DFT results

rSCAN predicts that K2PtCl6 in P4/mnc has a theoretical bandgap energy of 2.03 eV.
When TiZnO3 (R-3) is measured, the band gap is 3.06 eV. HSEsol gives ilmenite-type TiZnO$_{3}$ in R$\bar{3}$ a theoretical bandgap energy of 4.76 eV.
HSEsol gives orthorhombic NiRu$_{3}$Zr$_{2}$Si$_{2}$Ge in Amm2 a theoretical bandgap energy of 0.00 eV.
TASK gives trigonal MoSiGe in P3$_{2}$12 (-0.75% isotropic strain within the (11$\bar{2}$0) plane) (remark: doubtful: the gap is so narrow that the bands may be crossed or inverted) a theoretical bandgap energy of 0.12 eV.
DFT (LDA) predicts that trigonal MnCs$_{2}$F$_{6}$ in P$\bar{3}$m1 has a theoretical bandgap energy of 2.17 eV.
hybrid DFT (HSE06) gives CuTe in P42/mnm a theoretical bandgap energy of 0.00 eV.
hybrid DFT (HSE06) predicts that tetragonal Sn$_{3}$Au$_{2}$In$_{2}$ in I4/mmm has a theoretical bandgap energy of 0.00 eV.
DFT (LDA) predicts that trigonal ordered SnZnTe$_{0.5}$S$_{0.5}$Se in P3m1 has a theoretical bandgap energy of 0.00 eV.
DFT-PBEsol predicts that orthorhombic BiYO$_{2}$Se in Cmcm ((100) biaxial strain, ε$_{∥}$ = +2.4%, ε$_{⊥}$ = 0) has a theoretical bandgap energy of 1.30 eV.
DFT (r2SCAN) predicts that NbSi2O6 in P-31m (-0.75% uniaxial strain along [0001]) has a theoretical bandgap energy of 0.00 eV.
evGW@r2SCAN predicts that tetragonal Pb$_{3}$GeSe$_{4}$ in I4/mmm has a theoretical bandgap energy of 0.56 eV.
DD-RSH-CAM gives Mg2TiSiN4 in Pmn21 (+1% biaxial strain in the (001) plane) a theoretical bandgap energy of 4.68 eV.